{"compound": "Ta2Ni3CuGa2", "space_group": "Pn-3m", "method": "r2SCAN", "formation energy [eV per atom]": -0.27}